Calculated properties

We ran PBEsol on a (10-10)-oriented surface of hexagonal Y$_3$CoAl$_3$Sn$_2$ (P-62m) (6.2 Å film) and found that its work function is 3.7 eV.

We ran TASK on a film with its surfaces parallel to the (10-10) planes of CdO (about 13 Å thick, with Te for the outermost O) (remark: doubtful) and found that its work function is 3.8 eV.

We ran HSEsol+SOC on a film with its surfaces parallel to the (001) planes of Ca$_4$LaSe$_5$ (about 15 Å thick ({100} on the underlying cubic axes), with Mg for the outermost Ca) and found that its work function is 3.6 eV.

We ran mBEEF on a (001)-oriented surface of orthorhombic MgPd$_2$As (Cmcm) (10.8 Å film) and found that its work function is 4.0 eV.

When a (100)-oriented surface of tetragonal Mn$_3$Co (I4/mmm) (3.5 Å film) is calculated with HSE12 (remark: doubtful), the work function is 3.7 eV.

We ran r²SCAN on a (001)-oriented surface of tetragonal Hf$_2$Au$_3$ (P4/nmm) (14.9 Å film) and found that its work function is 4.0 eV.

When the (11-20) surface of InSnBi (P3m1) (6.8 Å film) is calculated with PBEsol, the work function is 3.9 eV.

We ran r²SCAN on a (100)-oriented surface of tetragonal BaAg$_2$Sn$_2$ (I4/mmm) (4.8 Å film) and found that its work function is 3.6 eV.